{"formula": "Co4PtNi3", "sg": "C2/m", "case": "(100) plane strained biaxially by -2.25%, remaining dimensions unchanged", "xc": "PBEsol", "near-Fermi-level density of states (DOS, window half-width ≈ 0.2 eV) [states/eV per atom]": 1.071, "spin polarisation near the Fermi level [%]": -68.25, "largest single-site spin moment (m_max) [Bohr magnetons]": 1.787, "mean biaxial stress (tension positive) [GPa]": -15.41}
{"formula": "PtAuBi2", "sg": "P-3m1", "xc": "rMS-RPBEl", "near-Fermi-level density of states (DOS, window half-width ≈ 0.2 eV) [states/eV per atom]": 0.453, "average band velocity magnitude at E_F [10⁵ m/s]": 6.526}
{"formula": "Ag2MoBr6", "sg": "R-3", "xc": "LDA", "near-Fermi-level density of states (DOS, window half-width ≈ 0.2 eV) [states/eV per atom]": 0.528, "spin polarisation near the Fermi level [%]": 99.75, "largest single-site spin moment (m_max) [Bohr magnetons]": 1.661}
{"formula": "LaPdAl5", "sg": "P4/mmm", "xc": "LDA (VWN)", "near-Fermi-level density of states (DOS, window half-width ≈ 0.2 eV) [states/eV per atom]": 0.421}
{"formula": "CdSiN2", "sg": "P-6m2", "xc": "r²SCAN+D3(BJ)", "near-Fermi-level density of states (DOS, window half-width ≈ 0.2 eV) [states/eV per atom]": 0.483, "average band velocity magnitude at E_F [10⁵ m/s]": 3.950}
{"formula": "YIrAl", "sg": "P-62m", "xc": "HSE06", "near-Fermi-level density of states (DOS, window half-width ≈ 0.2 eV) [states/eV per atom]": 0.494}
{"formula": "HfCo7", "sg": "P-6m2", "xc": "PBEsol", "near-Fermi-level density of states (DOS, window half-width ≈ 0.2 eV) [states/eV per atom]": 1.115, "spin polarisation near the Fermi level [%]": -57.96, "Hill-averaged shear modulus G_H [GPa]": 72.23, "Young's modulus (Voigt–Reuss–Hill average) [GPa]": 194.6, "elastic stiffness coefficient c11 [GPa]": 292.1, "elastic stiffness coefficient c12 [GPa]": 192.7}
{"formula": "Hf3FeRh2", "sg": "P4/mmm", "xc": "MS-B86bl", "near-Fermi-level density of states (DOS, window half-width ≈ 0.2 eV) [states/eV per atom]": 0.708, "spin polarisation near the Fermi level [%]": 21.06, "largest single-site spin moment (m_max) [Bohr magnetons]": 1.341}
{"formula": "Nb2Co4Al3", "sg": "P-3m1", "xc": "PBEsol", "near-Fermi-level density of states (DOS, window half-width ≈ 0.2 eV) [states/eV per atom]": 0.676, "spin polarisation near the Fermi level [%]": 25.17, "largest single-site spin moment (m_max) [Bohr magnetons]": 0.916, "magnetocrystalline anisotropy energy E_MCA (positive favors an easy axis) [meV/atom]": -0.023, "magnetocrystalline anisotropy energy per unit volume (positive values favor an easy axis) [MJ/m³]": -0.280, "m_L (most magnetic element) [Bohr magnetons]": 0.026}
{"formula": "Ru2NiAl3", "sg": "P4/mmm", "case": "uniaxial [001] strain of +1.6%, laterally clamped", "xc": "LAK", "near-Fermi-level density of states (DOS, window half-width ≈ 0.2 eV) [states/eV per atom]": 0.505}
{"formula": "Mn2Co4AlSi", "sg": "R-3m", "xc": "r²SCAN", "near-Fermi-level density of states (DOS, window half-width ≈ 0.2 eV) [states/eV per atom]": 0.359, "spin polarisation near the Fermi level [%]": 82.62, "Hill-averaged shear modulus G_H [GPa]": 127.6, "Young's modulus (Voigt–Reuss–Hill average) [GPa]": 320.5, "elastic stiffness coefficient c11 [GPa]": 417.8, "elastic stiffness coefficient c12 [GPa]": 134.4}
{"formula": "TiW6Al", "sg": "P4/mmm", "xc": "r²SCAN", "near-Fermi-level density of states (DOS, window half-width ≈ 0.2 eV) [states/eV per atom]": 0.727}